First-principles data

[PBE0-D3(BJ)/SMD//B3LYP-D4] the aqueous cleavage of the Si-O bond of Si(OSi(OH)3)2F-OSi(OH)3 (a cluster model of SiO2) by F⁻, 3 further explicit waters, etchant at 1 mol/L, associative path (remark: this method missed its lab check; the change with temperature is unreliable): per-bond log10 TST rate (rate in s⁻¹) for 1 M etchant at T = 80 °C = 0.8
[r²SCAN-D4/SMD//B3LYP-D4] the aqueous cleavage of the Si-Si bond of SiH(SiH3)2-SiH3 (a cluster model of silicon) by water (helped by ethylenediamine), 3 further explicit waters, etchant at 1 mol/L, associative path (remark: this method missed its lab check; the change with temperature is unreliable): per-bond log10 TST rate (rate in s⁻¹) for 1 M etchant at T = 80 °C = 1.0
[r²SCAN-D4/SMD//B3LYP-D4] water-induced Ga–As bond scission in aqueous GaCl₂(H₂O)-AsH₂ (a molecular model of GaAs), hydrolysis in pure H₂O, 3 explicit waters in addition to the reactants (remark: this method missed its lab check; the change with temperature is unreliable; the metal has fewer neighbors than in many solids, so may react far more easily than its film; the metal may hold too few waters; ωB97M-V's barriers on metals are below measured ones): per-bond log10 TST rate (rate in s⁻¹) in water alone at T = 80 °C = 4.8, per-bond log10 TST rate (rate in s⁻¹) in water alone at T = 160 °C = 4.8
[DLPNO-CCSD(T)/CBS//B3LYP-D4 plus ωB97M-V/SMD solvation] SiH₂(SiH₃)-Cl + H2O (aqueous Si-Cl cleavage assisted by HF, cluster model of halogen-etched Si), with 3 extra explicit water molecules and 1 M etchant, via an associative route (remark: this method missed its lab check; the change with temperature is unreliable; rough, as its top isn't a saddle): per-bond log10 TST rate (rate in s⁻¹) for 1 M etchant at T = 80 °C = 4.9
[PBE0-D3(BJ)/SMD//B3LYP-D4] the aqueous cleavage of the Si-As bond of Si(OH)3-AsH2 (a cluster model of arsenic-doped silicon) by OH⁻, 3 further explicit waters, etchant at 1 mol/L, associative path (remark: this method missed its lab check; the change with temperature is unreliable): per-bond log10 TST rate (rate in s⁻¹) for 1 M etchant at T = 80 °C = 3.5
[r²SCAN-D4/SMD//B3LYP-D4] Ge–O bond scission by HCl in water for GeH₂(GeH₃)–OH (a cluster model of Ge), with 3 extra water molecules treated explicitly, 1 mol L⁻¹ preassembled etchant, via an associative pathway (remark: this method missed its lab check; the change with temperature is unreliable): common logarithm of the transition-state theory (TST) rate per bond per second with 1 molar pre-associated etchant at 80 °C = 7.9
[LC-ωPBE-D3(BJ)/SMD//B3LYP-D4] Cl⁻-induced Ge–O bond scission in the GeO₂ model cluster Ge(OH)₃-OGe(OH)₃ in water, with 3 extra explicit water molecules and 1 M etchant, via an associative route (remark: this method missed its lab check; the change with temperature is unreliable): per-bond log10 TST rate (rate in s⁻¹) for 1 M etchant at T = 80 °C = 0.4
[PBE0-D3(BJ)/SMD//B3LYP-D4] H₃O⁺-promoted acid hydrolysis of the Si-Cl bond of the halogen-etched Si model cluster Si(SiH₃)₃-Cl in water, with 3 extra explicit water molecules and 1 M etchant, via an associative route (remark: this method missed its lab check; the change with temperature is unreliable; probably too high, as the hydronium must stay beside the bond): per-bond log10 TST rate (rate in s⁻¹) for 1 M etchant at T = 80 °C = -0.7, per-bond log10 TST rate (rate in s⁻¹) for 1 M etchant at T = 160 °C = -0.2
[r²SCAN-D4/SMD//B3LYP-D4] In–As bond cleavage in In(OH)₂(H₂O)-AsH₂ (InAs cluster model) by acetic acid in aqueous solution, 3 extra explicit H2O, [etchant] = 1 M, incoming ligand coordinates to the metal first (remark: this method missed its lab check; the change with temperature is unreliable; the metal has fewer neighbors than in many solids, so may react far more easily than its film; the metal may hold too few waters; ωB97M-V's barriers on metals are below measured ones): per-bond log10 TST rate (rate in s⁻¹) for 1 M etchant at T = 80 °C = 0.0
[LC-ωPBE-D3(BJ)/SMD//B3LYP-D4] the aqueous oxidation of the Si-H bond of Si(SiH3)3-H (a cluster model of silicon) by HOCl, 3 further explicit waters, etchant at 1 mol/L, one-step oxidation (remark: this method missed its lab check; the change with temperature is unreliable; B3LYP-D4 and ωB97M-V disagree, so the saddle may be misplaced): per-bond log10 TST rate (rate in s⁻¹) for 1 M etchant at T = 80 °C = -13.7
[LC-ωPBE-D3(BJ)/SMD//B3LYP-D4] aqueous cleavage of the Si-Si bond of SiH(OSiH3)(SiH3)-SiH3 (a cluster model of silicon's native oxide) by HF, with 3 extra explicit water molecules and 1 M etchant, via an associative route (remark: this method missed its lab check; the change with temperature is unreliable): per-bond log10 TST rate (rate in s⁻¹) for 1 M etchant at T = 80 °C = -3.4
[r²SCAN-D4/SMD//B3LYP-D4] aqueous cleavage of the Sn-O bond of Sn(CH3)(OH)2-OSn(OH)2CH3 (a cluster model of a tin-oxo resist) by H2PO4⁻, 3 extra explicit H2O, [etchant] = 1 M, incoming ligand coordinates to the metal first (remark: this method missed its lab check; the change with temperature is unreliable; the metal has fewer neighbors than in many solids, so may react far more easily than its film; the metal may hold too few waters; ωB97M-V's barriers on metals are below measured ones; forms with a further bridge, which can be much lower, were left out): per-bond log10 TST rate (rate in s⁻¹) for 1 M etchant at T = 80 °C = 6.5, per-bond log10 TST rate (rate in s⁻¹) for 1 M etchant at T = 160 °C = 7.7